Q: What does RPBE on rescaled rev-vdW-DF2 geometries give for outward diffusion of F at the Si/Ti-terminated TiSi(210) surface (axes b < c < a, the most weakly bound atom of an adsorbed layer of 10.3 F atoms/nm² (10 per cell), with the others left on the surface, from its most stable site 2.15 to 4.3 Å deep to that up to 2.15 Å deep) (remark: not checked against measurements; not the effective barrier, as the route passes a lower minimum that would trap the atom)?
A: The transition-state energy relative to the initial state, excluding zero-point energy is 0.66 eV.

Q: What does transition-state theory on RPBE with PBEsol's prefactor give for a lone B ad-atom on Rh(111) (remark: the same calculation in r2SCAN+rVV10 missed its lab check on barriers)?
A: The k_hop per path along the easiest direction (T = 25 °C) is 86000 s⁻¹, the k_hop per path along the easiest direction (T = 100 °C) is 3.6e+06 s⁻¹, the k_hop per path along the easiest direction (T = 250 °C) is 2.5e+08 s⁻¹ and the k_hop per path along the easiest direction (T = 400 °C) is 2.7e+09 s⁻¹.

Q: What does r²SCAN+rVV10 give for ZrO₂ (orthorhombic, Pca21, polar) with 1.56% of the anions replaced by Se (mechanically free, Zr₃₂O₆₃Se cell, homogeneous polarization reversal along the pathway through the tetragonal polymorph) (remark: this method missed its lab check; the tetragonal structure is distorted; real films switch at far lower fields)?
A: The Ec,int from the path's maximum slope, forward direction is 11.3 MV/cm and the intrinsic Ec from the steepest slope of the path (backward) is 12.8 MV/cm.

Q: What does r²SCAN-D4/SMD//B3LYP-D4 give for the aqueous reaction H2O2 + Sc(OH)2(OScF(OH)(H2O))(H2O) → ScF(OH)(OOH)(H2O) + Sc(OH)3(H2O) (undissociated molecules at 1 mol/L in pure water, no explicit solvent) (remark: checked against only a few measurements)?
A: The reaction free energy at 25 °C is 18.1 kJ mol⁻¹.

Q: What does DFT-r2SCAN give for a Zn atom (with a share of the trapped electrons; neighbours O at 1.99, 2.05 and 2.05 Å; nearest metal Zn at 2.51 Å; 4.37 Å from the defect) at interstitial H (charge -1; as a hydroxyl; nearest metals Zn at 2.5 Å, Ga at 2.5 Å, Zn at 2.5 Å, Ga at 2.7 Å and Zn at 3.0 Å) in amorphous In-Ga-Zn oxide (In:Ga:Zn = 1:3:6) (remark: a learned potential made the glass; metals trap two of the electrons, and in HSE06 such forms are almost never as stable as charge +1; includes a lasting rearrangement of the glass)?
A: The excess s-electron population in the atomic sphere over that of the same atom in the absence of the defect is 0.06.

Task: estimate the r²SCAN on HSE06 geometries result for a Nb-on-Ga substitution (Nb(Ga)) in zinc blende gallium phosphide (charge +1, spin 1/2, about D2d symmetry, nucleus: Ga with 4 P at 2.36 Å, 7.72 Å from the atom with the most spin, mean of 8 alike) (remark: the isotropic part lacks core polarization; in a test radical the isotropic part was over 25% off the all-electron value).
Answer: ⁶⁹Ga isotropic hyperfine coupling 4.02 MHz and anisotropic part (A∥ − a_iso)/2 of the ⁶⁹Ga hyperfine interaction 0.25 MHz

Task: estimate the harmonic transition-state theory on r²SCAN+rVV10//rev-vdW-DF2 result for the reaction RuF3* → RuF2* + F* on Al/Ru-terminated RuAl(110) (remark: the same calculation in rev-vdW-DF2 missed its lab check on barriers; the energy of spin polarization is rev-vdW-DF2's; the slab's lower magnetic state isn't used; further bonds break past the saddle).
Answer: base-10 logarithm of the forward reaction rate constant in s⁻¹ at 200 °C 7.2, base-10 logarithm of the forward reaction rate constant in s⁻¹ at 300 °C 8.4, base-10 logarithm of the forward reaction rate constant in s⁻¹ at 400 °C 9.2 and lg(k_rev/s⁻¹) at 300 °C, site-normalised, unit coverages 6.7

Q: What does r²SCAN on r²SCAN+rVV10 geometries give for a surface Zn atom (bonded to 3 O, and to O of the adsorbate; 1.2 Å below the adsorbate-free surface's top heavy atom) beside the adsorbed product of the step O-H* + Ti(OiPr)4 → O-Ti(OiPr)3* + iPrOH on hydroxylated wurtzite ZnO(0001) (5.6 bridging OH/nm²) (coverage = 0.92/nm2) (remark: the slab has an unscreened polarization field; the product may have lower forms)?
A: The initial-state Bader charge of Zn (no core hole) is 1.30 e and the q_Bader(Zn) with the core hole (hole charge included) is 1.88 e.

Task: estimate the DFT-r2SCAN result for the vacancy-H pair (Va(Mo)–Hᵢ) in 2H-molybdenum disulfide (space group P6₃/mmc, #194) (2H, expt. lattice, -3 charge state).
Answer: S Bader charge (one atom, 0.5 Å from the defect center) -0.23 e, mean Bader charge on 2 Mo atoms at 2.5 Å from the defect centre 1.26 e, S Bader charge (one atom, 2.7 Å from the defect center) -0.60 e, mean Bader charge on 2 S atoms at 2.8 Å from the defect centre -0.61 e, mean Bader charge on 2 S atoms at 3.6 Å from the defect centre -0.67 e and mean Bader charge on 2 Mo atoms at 3.7 Å from the defect centre 1.28 e

Task: estimate the r²SCAN+rVV10 result for polar orthorhombic (Pca21) ZrO₂ with La on 9.38% of the cation sites and V on 9.38% of the cation sites (zero stress, one Zr₂₆La₃V₃O₆₄ special quasirandom structure (SQS)) (remark: the polar phase is strongly distorted).
Answer: mean Bader net atomic charge on lanthanum 2.15 e, mean Bader net atomic charge on zirconium 2.68 e, mean Bader net atomic charge on vanadium 2.34 e and mean Bader net atomic charge on oxygen -1.30 e

Task: estimate the HSE06 on r²SCAN geometries result for a Ga atom (bonded to 5 O at 1.84 to 2.07 Å) in amorphous In-Ga oxide (In:Ga = 1:2) (defect-free, quenched sample 5) (remark: such values missed their lab check; a learned potential made the glass; the sign means little, as η is near 1).
Answer: ⁷¹Ga C_Q -15.8 MHz

Task: estimate the r²SCAN+rVV10 result for the reaction Si-Si + H2S → Si-SH + H-Si of one molecule with one Si-Si bond in Si₄₀C₄₄H₆₀ model of a-SiC:H at 42 at% H (at one 2.21 Å bond picked for a low transition state, with the attacked Si bonded to 1 H, 2 C and 1 Si, and the leaving Si to 3 C and 1 Si at angles of 88°, 100° and 115° to the bond, in the product) (remark: the glass is a bond-switching model; other bonds change too; the attacked bond doesn't fully break).
Answer: Bader charge on Si at the site of attack 2.58 e, Bader charge on the leaving Si atom 2.69 e, partial charge (Bader) on the molecule's S -0.57 e and Bader effective charge of the H atom that undergoes transfer -0.79 e

Task: estimate the ωB97M-V/SMD//B3LYP-D4 result for the aqueous cleavage of the Si-O bond of Si(OH)3-OSi(OSiH3)3 (a cluster model of SiO2) by water (helped by H3PO4) (3 further explicit waters, etchant at 1 mol/L, associative path) (remark: this method missed its lab check).
Answer: Gibbs energy change ΔG for forming the prereaction complex from the separated reactants at 25 °C 13.3 kJ mol⁻¹, Gibbs free energy change at 25 °C from the separated reactants to transition state 1 (Si-O bond-forming step) 65.0 kJ mol⁻¹, free energy ΔG of the reaction intermediate referenced to infinitely separated reactants (adduct, 25 °C) 53.3 kJ mol⁻¹, Gibbs free energy of TS2 (Si–O bond cleavage with 2 H transfers) relative to the separated reactants at 25 °C 68.1 kJ mol⁻¹ and free energy of the product complex with respect to the isolated reactants at 25 °C 31.3 kJ mol⁻¹

Q: What does r²SCAN ΔSCF on r²SCAN+rVV10 geometries give for an O atom (in C6H15O3Ti; bonded to H and Ti, and to Hf of the surface) of the adsorbed product of the step O-Ti(OiPr)3* + H2O → O-Ti(OH)(OiPr)2* + iPrOH (earlier: Ti(OiPr)4 binds at O-H and loses OiPr as iPrOH) on hydroxylated monoclinic HfO2(-111), with 2.3 terminal OH and 2.3 bridging OH per nm² (coverage 0.76 per nm²) (remark: not checked against measurements; the product may have lower forms)?
A: The ΔEB(O 1s) relative to O bound to 2 H in H₂O(g) is -2.67 eV, the O 1s initial-state shift vs. O bound to 2 H in H₂O(g) is 0.61 eV and the O 1s BE shift due to final-state effects, referenced to O with 2 bonded H neighbors in H₂O vapor is -3.28 eV.

Q: What does r²SCAN+rVV10 on rescaled rev-vdW-DF2 geometries give for outward H diffusion at Ru(101̄1) (1.5 H atoms/nm², from the most stable subsurface site within 2.15 Å of the surface to the most stable surface site) (remark: the same calculation in rev-vdW-DF2 missed its lab check)?
A: The overall ΔE‡ (no ZPE correction) is 0.51 eV.

Q: What does r²SCAN+rVV10 give for a free-standing (110) film of 6 cation layers cut from tetragonal (P42/nmc) Hf0.5Zr0.5O2 (indexed on a 3.6 × 3.6 × 5.2 Å cell, Hf and Zr in alternate planes, with 1 × (O replaced by 2 Cl) on each face per 26 Å² cell) (remark: not checked against measurements; the film left that phase as it relaxed, and what it became depends on the search)?
A: The mean bond length of Cl bound to 1 cation (at the face with the higher vacuum level) is 2.39 Å, the mean Bader charge of Cl bound to 1 cation (at the face with the higher vacuum level) is -0.58 e, the mean cation–Cl bond length for 3-coordinate Cl on the higher-vacuum-level side is 2.69 angstrom, the mean net atomic charge from Bader analysis for chlorine bonded to 3 cations at the surface with the higher vacuum energy level is -0.67 e, the mean cation–O bond length for 2-coordinate O on the higher-vacuum-level side is 1.93 angstrom and the mean net atomic charge from Bader analysis for oxygen bonded to 2 cations at the surface with the higher vacuum energy level is -1.16 e.

Q: What does DD-PBE0 on HSE06 geometries give for a Ru-on-Zr substitution (Ru(Zr)) in m-zirconia (charge -1, spin 1/2, about C1 symmetry, nucleus: O with 3 Zr at 2.13 to 2.28 Å and 1 Ru at 2.23 Å, 2.23 Å from the atom with the most spin)?
A: The isotropic hyperfine parameter a for ¹⁷O is -5.19 MHz, the electron–nuclear dipolar coupling constant T for ¹⁷O (A∥ = A_iso + 2T) is -2.09 MHz, the ¹⁷O quadrupole coupling constant is -2.08 MHz and the Voronoi atomic spin population ρ is 0.011 electrons.

Task: estimate the DFT-PBEsol result for the band of the bend of OH bonded to two Al and Hf (the higher in wavenumber of 2 such; one mode per cell) at the reacting site after the step O-H* + O-Hf(OH)3* → (O)2Hf(OH)2* + H2O (earlier: HfCl4 binds at O-H and loses Cl as HCl, then H2O replaces the grafted group's Cl with OH, releasing HCl (three times)) on hydroxylated α-Al2O3(0001), with 15.3 bridging OH per nm² (1.4 nm² cell) (remark: not checked against measurements; the product may have lower forms; rough, from few k-points).
Answer: IIR per cell (in-plane, x + y) 94 km/mol

Task: estimate the DFT-r2SCAN result for the Sn-Cu pair (Sn(Si)–Cuᵢ) in alpha-quartz silica (global-minimum configuration found for each charge state) (remark: the supercell may bias an open shell's anisotropy; not checked against measurements).
Answer: ∂E^f/∂ε_biax, (001) plane, tensile ε > 0, q = +2, EF = VBM -86 meV/%, strain sensitivity of the defect formation energy under [100] uniaxial tensile stress, signed minimum over orientations (q = +2, Fermi level at VBM) -103 meV/% and upper limit over orientations of the formation energy vs. tensile strain slope, uniaxial stress along [100], charge +2, Fermi energy at the valence band edge 13 meV/%

Q: What does ωB97X-D3(BJ) give for gaseous Mo(vtms)(CO)4 (name: tetracarbonyl(vinyltrimethylsilane)molybdenum) (remark: a structure keeps a stray imaginary mode)?
A: The shortest Mo–C bond length (central atom to ligand) is 1.938 angstrom, the longest Mo(center)–C(ligand) distance is 2.444 angstrom, the θ_min(C–Mo–C) is 85 deg, the θ_max(C–Mo–C) is 169 deg, the smallest C-Mo-vtms angle is 93 degrees and the largest C-Mo-vtms angle is 173 degrees.

Q: What does r²SCAN+rVV10 give for calcium-doped Hf₀.₇₅Zr₀.₂₅O₂, antipolar orthorhombic phase (Pbca), 3.12% of cation sites doped, 1.56% of oxygen sites vacant as compensation (zero stress, one Hf₂₃Zr₈CaO₆₃ special quasirandom structure (SQS))?
A: The CN_eff(O) is 3.4 and the average bond length of O is 2.135 angstrom.

Q: What does DFT-r2SCAN give for one hydrogen atom introduced into the amorphous W₆₄B₂₀N₁₆ structure (single cell, most stable site, neighbours W 1.85, W 1.88, B 2.26 Å, no ZPE) (remark: not checked against measurements; a learned potential made the glass)?
A: The dissolution energy per atom from gaseous H₂ at the most stable site is -0.02 eV.

Task: estimate the r²SCAN ΔSCF result for an N atom (bonded to 5 Ti at 2.04 to 2.11 Å; 2.1 Å from the defect's centre; 2.2 Å into the electrode from the electrode's outer plane) at a Ti vacancy (in the electrode's outer plane) in a stack of a-SiO₂ between two TiN(001) contacts (1.7 extra O/nm²) (remark: atoms' shifts narrowly missed their lab check; one small model of the interface).
Answer: N 1s XPS peak position in binding energy (EF = 0, calibrated to one measured peak) 396.66 eV and EB(N 1s) − mean EB(N 1s, defect-free electrode interior) -0.57 eV

Q: What does optB88-vdW//rev-vdW-DF2 give for MoF₆* → MoF₅* + F* on H-precovered, Si-terminated Mo₃Si(110) (14.8 H/nm²) (A = 1.35 nm²) (remark: the same calculation in rev-vdW-DF2 missed its lab check on clean surfaces' barriers; any barrier to entering the layer is left out)?
A: The TS energy vs. gas-phase reactant is -1.72 eV.